First-principles data

## an adlayer of atomic N on Co/Si-terminated CoSi2(110), 1.21 nm² cell
rev-vdW-DF2 results
remark: the surface itself rearranges; at best metastable in rev-vdW-DF2; may be far too high, as forms that rebuild the surface were set aside
surface work function at 10.7 adsorbates/nm²: 5.26 eV
average net Bader charge on each adsorbate at 10.7 nm^-2: -2.01 e

## clean Mo(110) surface, inhibitor layer of pivalic acid (bound by tBuCOOH → C5H9O* + O* + ½ H2), 1.54 nm² supercell, coverage of 0.7 molecules/nm²
r2SCAN+rVV10 results
remark: the first product reacted further
work function (WF): 4.33 eV

## pseudomorphic V overlayer on clean MgO(100), 3 ML coverage
r2SCAN+rVV10 results
workfunction: 3.64 eV
minimum first-layer–substrate O distance: 2.11 angstrom
net Bader charge per atom of the first layer: 0.12 e
absolute Hirshfeld spin moment per atom of the top layer: 1.62 Bohr magnetons
surface d-band center vs. EF, top layer: 0.88 eV

## lone Rh atom on a free-standing graphene membrane with a 21.8° tilt grain boundary consisting of pentagons and heptagons, landing site, 96 atoms in the sheet supercell
r2SCAN+rVV10 results
Φ (atom side): 4.18 eV

## Cu (copper) (Fm-3m), suspended 0.76 nm diameter [110]-oriented nanowire, 10 atoms/cell
RPBE on rescaled r2SCAN geometries results
remark: this method missed its lab check on elements' work functions
WF: 4.36 eV

## acac-covered RhAl(110) with Al/Rh termination, 1.77 nm² cell, acac: acetylacetonate
rev-vdW-DF2 results
surface work function at 2.3 adsorbates/nm²: 3.28 eV
average net Bader charge on each adsorbate at 2.3 nm^-2: -1.06 e
surface work function at 2.8 adsorbates/nm²: 3.01 eV
average net Bader charge on each adsorbate at 2.8 nm^-2: -1.05 e
surface work function at 3.4 adsorbates/nm²: 2.83 eV
average net Bader charge on each adsorbate at 3.4 nm^-2: -1.19 e

## Ag (silver) (Fm-3m), free-standing (110) slab, 1.16 nm thick,, thickness of 8 atomic planes
r2SCAN meta-GGA results
remark: this method missed its lab check on elements' work functions
WF: 4.17 eV

## clean TiSi2(001) with the C54 structure, 1.57 nm² of surface per supercell
r2SCAN+rVV10 results
remark: the slab has a lower form
work function (WF): 3.84 eV

## RuAl(110) surface carrying 16.0 adsorbed nitrogen atoms per nm², with no adsorbates beforehand, periodic surface cell, 1.00 nm² in area
rev-vdW-DF2//r2SCAN+rVV10 results
remark: a rebuilt layer, which a real surface needn't reach; r2SCAN+rVV10 missed its lab check on level shifts; r2SCAN+rVV10's magnetism here may be an artefact
surface work function: 3.81 eV
ΔΦ relative to the unmodified surface: -1.12 eV

## adlayer of MeCp on Si-terminated ZrSi2(021) (axes c < a < b), slab area 1.53 × 10⁻¹⁴ cm² per cell
rev-vdW-DF2 results
surface work function at 2.6 adsorbates/nm²: 3.61 eV
average net Bader charge on each adsorbate at 2.6 nm^-2: -0.65 e
surface work function at 3.3 adsorbates/nm²: 3.43 eV
average net Bader charge on each adsorbate at 3.3 nm^-2: -0.66 e
surface work function at 3.9 adsorbates/nm²: 3.61 eV
average net Bader charge on each adsorbate at 3.9 nm^-2: -0.64 e

## individual Al atom on free-standing graphene with a pore-6 defect (six atoms of one ring removed), its 6 edge atoms each decorated with a single F, landing site, 72 atoms in the sheet supercell
r2SCAN+rVV10 results
Φ (atom side): 4.13 eV

## Co (P63/mmc), free-standing 0.49 nm thick (11-20) film, 4 atomic layers
RPBE on rescaled PBEsol geometries results
remark: this method missed its lab check on elements' work functions
WF: 4.30 eV

## F adlayer on the mixed Al/Co-terminated CoAl(110) surface, slab area 0.91 × 10⁻¹⁴ cm² per cell
rev-vdW-DF2 results
surface work function at 1.1 adsorbates/nm²: 5.12 eV
average net Bader charge on each adsorbate at 1.1 nm^-2: -0.85 e
surface work function at 4.4 adsorbates/nm²: 5.09 eV
average net Bader charge on each adsorbate at 4.4 nm^-2: -0.89 e
surface work function at 8.8 adsorbates/nm²: 5.24 eV
average net Bader charge on each adsorbate at 8.8 nm^-2: -0.89 e

## MoSi2 (molybdenum disilicide) (I4/mmm), free-standing (110) slab, 1.13 nm thick,, 5 layers of atoms, upper face decorated with ordered nitrogen adatoms at an areal density of 5.6 nm⁻²
PBEsol on rescaled r2SCAN geometries results
remark: this method missed its lab check on elements' work functions
(Φ_top + Φ_bottom)/2: 4.65 eV

## ZrN (zirconium nitride) (Fm-3m), free-standing (100) slab, 0.23 nm thick,, number of atomic layers N = 1
RPBE on rescaled r2SCAN geometries results
remark: this method missed its lab check on elements' work functions
WF: 3.58 eV

## coherently strained Ti on Pt(110), 1 ML
r2SCAN+rVV10 results
remark: the program warned about an electronic state; the slab's magnetism may be an artefact
workfunction: 3.36 eV
minimum first-layer–substrate Pt distance: 2.54 angstrom
net Bader charge per atom of the first layer: 1.24 e
absolute Hirshfeld spin moment per atom of the top layer: 0.92 Bohr magnetons
surface d-band center vs. EF, top layer: 0.77 eV

## F-adsorbed Ir(111) (θ = 23.6 F/nm², initially adsorbate-free surface), periodic surface cell, 0.76 nm² in area
r2SCAN+rVV10 results
remark: a rebuilt layer, which a real surface needn't reach; this method missed its lab check on level shifts
surface work function: 8.27 eV
ΔΦ relative to the unmodified surface: 2.62 eV

## an adlayer of Cp on Ni/Si-terminated NiSi(010) (axes b < a < c), 1.73 nm² cell
rev-vdW-DF2 results
surface work function at 4.0 adsorbates/nm²: 3.91 eV
average net Bader charge on each adsorbate at 4.0 nm^-2: -1.10 e

## individual Pd atom on free-standing graphene with a pore-6 defect (six atoms of one ring removed) and 6 O substitutionals on the rim sites, landing site, 66 atoms in the sheet supercell
r2SCAN+rVV10 results
Φ (atom side): 3.79 eV

## W (Im-3m), free-standing 1.19 nm thick (111) film, 13 atomic layers
r2SCAN meta-GGA results
remark: this method missed its lab check on elements' work functions
WF: 4.16 eV

## pseudomorphic Pb on W(100), 1 monolayer
r2SCAN+rVV10 results
remark: the slab's magnetism may be an artefact
workfunction: 4.63 eV
minimum first-layer–substrate W distance: 3.13 angstrom
net Bader charge per atom of the first layer: -0.02 e
absolute Hirshfeld spin moment per atom of the top layer: 0.00 Bohr magnetons

## layer of C(ads) on (Mo,N)-terminated β-Mo2N(001), slab area 1.08 × 10⁻¹⁴ cm² per cell
rev-vdW-DF2 results
remark: the surface itself rearranges; may be far too high, as forms that rebuild the surface were set aside
surface work function at 8.3 adsorbates/nm²: 5.12 eV
average net Bader charge on each adsorbate at 8.3 nm^-2: -0.93 e
surface work function at 9.3 adsorbates/nm²: 5.37 eV
average net Bader charge on each adsorbate at 9.3 nm^-2: -0.83 e
surface work function at 11.1 adsorbates/nm²: 5.53 eV
average net Bader charge on each adsorbate at 11.1 nm^-2: -0.66 e

## rhodium (111) surface with adsorbed SiF, slab area 1.01 × 10⁻¹⁴ cm² per cell
rev-vdW-DF2 results
remark: at best metastable in rev-vdW-DF2; lies above a mixture of thinner and denser layers in rev-vdW-DF2
surface work function at 13.9 adsorbates/nm²: 6.26 eV
average net Bader charge on each adsorbate at 13.9 nm^-2: 0.70 e

## clean Ru(0001) surface, inhibitor layer of CF3COOH (bound by CF3COOH → C2O2F3* + ½ H2), 1.57 nm² supercell, coverage of 0.6 molecules/nm²
r2SCAN+rVV10 results
work function (WF): 5.34 eV

## NiAl (nickel monoaluminide) (Pm-3m), suspended 0.94 nm diameter [110]-oriented nanowire, 24 atoms/cell, cell formula Al12Ni12
PBEsol on rescaled r2SCAN geometries results
remark: this method missed its lab check on elements' work functions
WF: 4.38 eV

## nickel (111) surface with adsorbed HCOO, slab area 0.85 × 10⁻¹⁴ cm² per cell
rev-vdW-DF2 results
remark: a forced packing, past saturation
surface work function at 10.6 adsorbates/nm²: 6.80 eV
average net Bader charge on each adsorbate at 10.6 nm^-2: -0.52 e

## Cl-adsorbed Al(110) (θ = 4.4 Cl/nm², initially adsorbate-free surface), periodic surface cell, 0.90 nm² in area
rev-vdW-DF2//r2SCAN+rVV10 results
remark: r2SCAN+rVV10 missed its lab check on level shifts
surface work function: 5.25 eV
ΔΦ relative to the unmodified surface: 1.00 eV

## Ta (tantalum) (Im-3m), free-standing (110) slab, 3.98 nm thick,, thickness of 17 atomic planes
PBEsol on rescaled r2SCAN geometries results
remark: this method missed its lab check on elements' work functions
WF: 4.83 eV

## adsorbed layer of N atoms on Al-terminated theta-CuAl2(001), slab area 1.46 × 10⁻¹⁴ cm² per cell
rev-vdW-DF2 results
remark: the surface itself rearranges; lies above a mixture of thinner and denser layers in rev-vdW-DF2
surface work function at 11.6 adsorbates/nm²: 3.99 eV
average net Bader charge on each adsorbate at 11.6 nm^-2: -2.26 e
surface work function at 12.3 adsorbates/nm²: 4.00 eV
average net Bader charge on each adsorbate at 12.3 nm^-2: -2.26 e
surface work function at 13.0 adsorbates/nm²: 4.25 eV
average net Bader charge on each adsorbate at 13.0 nm^-2: -2.27 e

## TaN (tantalum nitride) (P-6m2), suspended 0.99 nm diameter [10-10]-oriented nanowire, 36 atoms/cell, cell formula Ta18N18
r2SCAN meta-GGA results
remark: this method missed its lab check on elements' work functions; magnetic here, unlike the bulk, perhaps spuriously
WF: 4.13 eV

## coherently strained Pt on Au(111), 1 ML
r2SCAN+rVV10 results
workfunction: 5.87 eV
minimum first-layer–substrate Au distance: 2.82 angstrom
net Bader charge per atom of the first layer: -0.08 e
absolute Hirshfeld spin moment per atom of the top layer: 0.00 Bohr magnetons
surface d-band center vs. EF, top layer: -1.82 eV

## Cl adlayer on the mixed Al/Ir-terminated IrAl(110) surface, slab area 1.02 × 10⁻¹⁴ cm² per cell
rev-vdW-DF2 results
remark: lies above a mixture of thinner and denser layers in rev-vdW-DF2
surface work function at 10.8 adsorbates/nm²: 6.06 eV
average net Bader charge on each adsorbate at 10.8 nm^-2: -0.56 e